DFT results

We ran transition-state theory on optB88-vdW//r2SCAN+rVV10 on the reaction O-[C4H12NSi]* + WCl5 → O-WCl4* + [C4H12NSi]Cl at a full inhibitor layer of bis(dimethylamino)dimethylsilane (bound by SiMe2(NMe2)2 + H* → SiC4H12N* + C2H7N; 1.8 per nm²), less one molecule per cell, on amorphous Al2O3 with 7.2 OH per nm² (1.11 nm² cell, gas at 10 Pa) (remark: not checked against measurements; an unconfirmed saddle; one patch of a glass that a learned potential made; other bonds change too; the slab has a lower form; with estimated vibrations) and found that its decadic logarithm of the rate coefficient in s⁻¹ for reaction out of the adsorbed state at 400 °C is 6.7.

We ran ωB97X-D3(BJ) on gaseous c-C4H3F5⁻ (doublet, much stretched, anion of: 1,1,2,2,3-pentafluorocyclobutane) (remark: the ion is at best metastable) and found that its zero-point energy is 1.808 eV.

When the Ni<sub>Zn</sub> defect in zinc oxide (ZnO) (charge +1, spin 3/2, about C3v symmetry, nucleus: O with 4 Zn at 1.95 to 1.98 Å, 4.96 Å from the atom with the most spin, mean of 6 alike) is calculated with r2SCAN on HSE06 geometries, the ¹⁷O C<sub>Q</sub> is -0.47 MHz and the atomic spin population (Voronoi partitioning) is 0.007 electrons.

When the reaction of the WO<sub>3</sub> model cluster WO<sub>2</sub>(OH)-OWO<sub>2</sub>OH with two molecules of HF in water that breaks the W–O bond (reactants plus 3 explicit H2O, preformed etchant complex conc. 1 M, incoming group attaches to the metal first) is calculated with r2SCAN-D4/SMD//B3LYP-D4 (remark: this method missed its lab check; includes the metal's uptake of water; the metal may hold too few waters; forms with a further bridge, which can be much lower, were left out), the Gibbs free energy of the reactant complex relative to the separated reactants at 25 °C is -3.2 kJ/mol, the Gibbs free energy of the first intermediate (bond intact, new non-water ligand on the metal) relative to the separated reactants at 25 °C is -50.7 kJ/mol, the TS2 free energy vs. free reactants (3 H transfers, 25 °C) is -8.1 kJ/mol, the Gibbs free energy of the second intermediate (bond intact, new non-water ligand on the metal) relative to the separated reactants at 25 °C is -18.7 kJ/mol and the free energy of the product complex with respect to the isolated reactants at 25 °C is -13.9 kJ/mol.

When the Au<sub>Ga</sub> defect in gallium nitride (GaN) (charge -2, atom: N with 3 Ga at 1.87 Å and 1 Au at 2.31 Å, 2.3 Å from the defect) is calculated with DFT (r2SCAN), the net Bader charge on N in the ground state is -1.54 e and the change in N Bader charge relative to the perfect crystal is 0.07 e.

We ran r2SCAN+rVV10 on the reaction BH3(g) → BH2* + H* (dissociative adsorption) at the two atoms of one dimer (bare Ge and bare Ge) on otherwise H-terminated Si(001)-(2×1) (2.36 nm² slab cell) and found that its R(B-Ge) in the transition-state geometry, new bond is 2.04 Å, its R(H-Ge) in the transition-state geometry, new bond is 1.59 Å, its transition-state interatomic distance of the B–H bond broken in the reaction is 1.80 Å and its lower bound on ν<sub>imag</sub> at the transition state is 385 1/cm.

We ran HSE06 on r2SCAN geometries on an O atom (neighbours Ga at 1.88 Å (which has 4 O), In at 2.06 Å (5 O), In at 2.10 Å (5 O); 2.52 Å from the defect) at an O vacancy holding one H (charge -1; as H on metal; the missing O was bonded to 1 In, 1 Ga and 1 Zn; nearest metals In at 1.9 Å, Ga at 2.1 Å, Zn at 2.1 Å, Ga at 2.8 Å and Ga at 3.2 Å) in amorphous InGaZnO<sub>4</sub> (remark: such values missed their lab check; a learned potential made the glass; it may ionize in a larger cell; metals trap two of the electrons, and in HSE06 such forms are almost never as stable as charge +1) and found that its ¹⁷O QCC (C_Q) is 5.16 MHz and its EFG asymmetry parameter η is 0.25.

We ran DFT (PBEsol) on the band of the Si-F stretch of F bonded to Si (the lower in wavenumber of 2 such; 4 modes per cell) on amorphous Si3N4 with 4.3 F and 4.3 NH per nm² (1.2 nm² cell) (remark: one small patch, and a learned potential made the glass) and found that its average length of the bonds undergoing the stretching vibration is 1.608 Å.

When the gas-phase electron-impact dissociative ionization e + ZrF<sub>3</sub>Cl → ZrF<sub>3</sub>⁺ + Cl + 2e is calculated with PBE0-D3(BJ)//ωB97X-D3(BJ) (remark: not checked against measurements), the reaction threshold energy from thermochemistry at 0 K is 12.96 eV.

We ran DFT (r2SCAN) on the 180° domain wall on (110) in polar orthorhombic (Pca21) Hf0.5Zr0.5O2 (with the tetragonal pattern kept and the polar layers shifted by half a cell, cations ordered in planes that alternate along b) (remark: not checked against measurements) and found that its domain wall energy is 360.9 mJ/m², its energy barrier for collective wall migration by one step (O remains in its cation tetrahedron) is 21.4 mJ/m² and its change of P across the DW, with O remaining inside its cation tetrahedron is 104.1 μC/cm2.

We ran PBEsol ΔSCF on r2SCAN geometries on the Ta<sub>In</sub> defect in bixbyite indium oxide (Ia-3, no. 206) (charge +2, on the In site with 6 O at 2.13 to 2.23 Å, atom: O with 1 Ta at 1.97 Å and 3 In at 2.25 to 2.37 Å, 2.0 Å from the defect) (remark: such values missed their lab check) and found that its ΔE<sub>B</sub>(O 1s) relative to the perfect crystal is 1.18 eV.

When polar orthorhombic (Pca21) ZrO2 with Cd on 6.25% of the cation sites and compensating vacancies on 3.12% of the O sites (stress-free, one quasi-random Zr30Cd2O62 cell, single domain, axis 1 the long one and 3 along the polarization as counted from fluorite) is calculated with hybrid DFT (HSE06) (remark: not checked against measurements), the piezoelectric coefficient e<sub>33</sub> is -0.96 C m⁻², the piezoelectric coefficient e<sub>31</sub> is -1.43 C m⁻², the piezoelectric coefficient e<sub>32</sub> is -1.59 C m⁻², the piezoelectric coefficient e<sub>15</sub> is -0.21 C m⁻² and the piezoelectric coefficient e<sub>24</sub> is 0.53 C m⁻².

When the reaction Si-O + H2 → Si-H + H-O of one molecule with one Si-O bond in amorphous organosilicate dielectric (SiCOH) averaging 0.67 methyl groups per silicon atom (simulated as Si<sub>27</sub>C<sub>18</sub>O<sub>45</sub>H<sub>54</sub>) (site selected for a low-energy activated complex, Si–O distance 1.63 Å, first shell of 3 O and 1 C for the attacked Si and 2 Si for the leaving O, Si–O–Si = 134°) is calculated with r2SCAN on r2SCAN+rVV10 geometries (remark: not checked against measurements; the glass is a bond-switching model), the pre-reactive complex energy relative to the separated reactants (free molecule and empty glass) is 0.13 eV.

We ran ωB97X-D3(BJ) on gaseous Bi(OH) (name: hydroxobismuth) and found that its Hirshfeld charge on Bi is 0.23 e, its Hirshfeld partial charge of the OH fragment is -0.24 e, its net Hirshfeld spin population at the Bi site is 1.87 and its Hirshfeld spin population of the OH ligand is 0.13.

We ran DFT (PBEsol) on La-substituted wurtzite AlN (33.3% cation-site substitution) (film orientation (0001), -1% biaxial strain, Al<sub>32</sub>La<sub>16</sub>N<sub>48</sub> simulation cell, one quasi-random structure) (remark: not checked against measurements) and found that its lattice parameter a is 3.343 Å and its lattice constant c is 5.436 Å.

When an O atom (neighbours Ga at 1.88 Å (which has 3 O), Ga at 2.01 Å (4 O), Zn at 2.07 Å (5 O), In at 2.30 Å (5 O); 2.92 Å from the defect) at an O vacancy (charge +1; the missing O was bonded to 2 Ga and 1 Zn; nearest metals Ga at 1.7 Å, Ga at 1.8 Å, Zn at 2.0 Å, Ga at 2.7 Å and Zn at 3.4 Å) in amorphous In-Ga-Zn oxide (In:Ga:Zn = 1:3:2) is calculated with LAK on r2SCAN geometries (remark: not checked against measurements; a learned potential made the glass; this form is never the stable one in HSE06), the ¹⁷O isotropic hyperfine coupling constant is -50.4 MHz, the ¹⁷O hyperfine principal value (smallest in magnitude) is -38.9 MHz, the intermediate-magnitude principal component of the oxygen-17 hyperfine interaction is -39.2 MHz and the oxygen-17 principal hyperfine parameter A of largest magnitude is -73.1 MHz.